Computed values

crystal	space group	case	method	remark	result
Hf3Zr2CN4	R3m	-	SOGGA	-	density of states within about 0.4 eV of the Fermi level 0.285 states/eV per atom
MgZr2Mo	P4/mmm	-	GGA-PBEsol	-	lowest optical phonon at the zone centre (negative if imaginary) 98.13 cm⁻¹
ordered ZnS0.5Se0.25Te0.25	P-4m2	neutral S monovacancy, 32-atom cell, chemical potentials of the pure elements	r2SCAN+rVV10	-	formation energy 3.95 eV
Ba4In2O(001)	I41/amd	22.8-Å-thick slab	HSE06 hybrid DFT	-	work function 2.50 eV
ordered BeHg0.5Zn0.5Te2(11-20)	P3m1	10.4-Å-thick slab	HSE06 hybrid DFT	-	calculated band gap 2.18 eV
Ba6RhPd	C2/m	neutral Ba vacancy (site 1 of 2), 32-atom cell	r2SCAN meta-GGA	-	mean outward shift of the defect site's first shell of neighbours 0.323 Å; largest shift of a host atom 0.446 Å
La6GeTe5(010)	C2/m	20.2-Å-thick slab	HSE03	doubtful: it includes the strain energy of another functional's geometry	surface energy 0.63 J/m²
PdAl5	I4/mcm	In substituting for Pd, 1 in 8	mBEEF	doubtful: it includes the strain energy of another functional's geometry	substitution energy 4.08 eV
sinoite (Si2N2O)	-	Se at the O position, 1/12 substitution	MACE-MPA-0 (machine-learned potential)	-	substitution energy 5.39 eV
hexagonal Ni3In(10-10)	-	4.6-Å-thick slab	r2SCAN meta-GGA	doubtful: it includes the strain energy of another functional's geometry	surface energy 1.35 J/m²
SrCaMgAsSb(110)	Cmc21	8.7-Å-thick slab	PBEsol+D3	-	ionization energy 3.16 eV
SrCaAl2O5	Cm	-	r2SCAN meta-GGA	doubtful: the cell and its end members may not have kept one structure	energy of mixing from Ca2Al2O5 and Sr2Al2O5 in the Ima2 structure 14.06 meV/atom
Sr3SSe2	Immm	(010) surface, 6.1 Å film	MACE-MPA-0+D3(BJ) (machine-learned potential)	-	surface energy 0.54 J/m²
W2TiMoTe8	Pmm2	neutral Cu interstitial defect, 24-atom cell, chemical potentials of the pure elements	r2SCAN+rVV10	-	formation energy 1.17 eV
Mg6SiO8	Fm-3m	Al at the Mg position, 1/12 substitution	DFT-LDA	doubtful: it includes the strain energy of another functional's geometry	substitution energy 3.06 eV
Sm2Fe2O3Se2	I4/mmm	-	HSE06 hybrid DFT	doubtful	calculated band gap 0.84 eV